DFT results

Sr3B2N4(100) surface [#221] by r2SCAN+rVV10 (remark: may be polar) => surface energy γ 1.24 J m-2
IrSr3O6 [#148] by r2SCAN+rVV10 => largest site-resolved magnetic moment 1.18 μB, μ_0M 0.00 T, energetic preference for ferromagnetism over the lowest-lying alternative ordering -41 meV per magnetic atom
GaCo3Fe2 [#164] by r²SCAN => shear modulus of elasticity 112 GPa, Young's modulus (Y) 284 GPa
CaSr2SbBO3 [#194] by r²SCAN => shear modulus of elasticity 33 GPa, Young's modulus (Y) 83 GPa
Al2GaFeMn2 [#12] by r²SCAN => shear modulus of elasticity 70 GPa, Young's modulus (Y) 173 GPa
Ga3Ti2Li2Na [#129], nonmagnetic calculation by r2SCAN+rVV10 => cell volume per atom 19.1 Å3/atom
beryllium [#194] by r2SCAN+rVV10 => magnetic moment per atom 0.00 μB/atom
Pd2ZnAl [Fm-3m] by r²SCAN => formation energy -0.75 eV atom⁻¹